Calculated properties

Ga2SeS, 2D sheet
functional: PBE
remark: doubtful
hole mass (harmonic mean over directions): 2.768 m_e

ScAlO3 [Imma]
functional: mBJ
hole mass (harmonic mean over directions): 1.642 m_e

t-HfO2
functional: PBEsol
remark: doubtful
hole mass (harmonic mean over directions): 1.256 m_e

Bi2Sb2SeSTe4 [Cm]
functional: r2SCAN
hole mass (harmonic mean over directions): 0.417 m_e
energy of mixing from BiSbSeTe2 and BiSbSTe2 in the Cm structure: -0.118 meV/atom

YSc2F9 [P-3m1]
functional: PBE
remark: doubtful
hole mass (harmonic mean over directions): 3.604 m_e

CdTaVO6 [Cm]
functional: optB88-vdW
remark: doubtful
hole mass (harmonic mean over directions): 1.389 m_e

Ba2SrPbSn4O12 [I4/mmm]
functional: r2SCAN
remark: doubtful
hole mass (harmonic mean over directions): 1.135 m_e

Cd3F2Br4 [I4/mmm]
functional: LDA
remark: doubtful
hole mass (harmonic mean over directions): 1.227 m_e

Sr2HfTiO6 [I4/m]
functional: r2SCAN
remark: doubtful
hole mass (harmonic mean over directions): 1.862 m_e

CsKBr2 [R-3m]
functional: WC
hole mass (harmonic mean over directions): 1.405 m_e

V2MoO8 [Cm]
functional: rVV10
hole mass (harmonic mean over directions): 2.697 m_e

WTeSe [C2/m], 2D sheet, thickness of 2 layers
functional: rev-vdW-DF2
remark: doubtful
hole mass (harmonic mean over directions): 0.442 m_e

BaSrS3 [I41md]
functional: PBEsol
hole mass (harmonic mean over directions): 1.004 m_e
energy of mixing from Ba2S3 and Sr2S3 in the I41md structure: 19.83 meV/atom

Ga2TeSe [P-3m1]
functional: PBE+D3(BJ)
hole mass (harmonic mean over directions): 0.134 m_e

B3PN2 [Cmc21]
functional: PBE
hole mass (harmonic mean over directions): 0.721 m_e
shear modulus (Hill average): 251.4 GPa
Young's modulus (Hill average): 572.5 GPa
highest zone-centre vibration of the computed cell: 971.6 cm⁻¹
energy of mixing from BN and BP in the P63mc structure: 392.7 meV/atom
Poisson's ratio (Hill average): 0.139

hexagonal GaS, 2D sheet, thickness of 2 layers
functional: revPBE+D3(BJ)
hole mass (harmonic mean over directions): 4.221 m_e